## Ba₂Zn₂I [R3̄m]
r2SCAN+rVV10, from the optical spectrum results
intraband plasma energy ħω_p: 2.82 eV

## LiCaBi₂I [P4/nmm]
r2SCAN+rVV10, from the optical spectrum results
intraband plasma energy ħω_p: 6.14 eV

## NbOsB₃ [Cmcm]
r2SCAN, from the optical spectrum results
intraband plasma energy ħω_p: 4.73 eV

## YPd [Pm-3m]
r2SCAN, from the optical spectrum results
intraband plasma energy ħω_p: 6.53 eV

## CaMg₇Pd [P312]
r2SCAN, from the optical spectrum results
intraband plasma energy ħω_p: 5.30 eV

## Sc₂PtAg [Fm3̄m], wavelength: 633, thickness: 10
PBEsol, from the optical spectrum results
intraband plasma energy ħω_p: 5.17 eV

## NbSb₂S₂ [P6̄m2]
r2SCAN, from the optical spectrum results
intraband plasma energy ħω_p: 6.30 eV

## BaCd4As3 [R-3m], wavelength: 1550, thickness: 10
r2SCAN, from the optical spectrum results
intraband plasma energy ħω_p: 3.55 eV

## BaLuTe2 [R-3m]
r2SCAN+rVV10, from the optical spectrum results
intraband plasma energy ħω_p: 3.97 eV

## Nb₇Mo₂Pd [R3̄m], wavelength: 633, thickness: 10
r2SCAN, from the optical spectrum results
intraband plasma energy ħω_p: 4.48 eV

## MgZrPt₂ [Fm3̄m]
r2SCAN, from the optical spectrum results
intraband plasma energy ħω_p: 6.60 eV

## Tl₂Ba₂AgO₆ [I4/mmm]
r2SCAN, from the optical spectrum results
intraband plasma energy ħω_p: 2.49 eV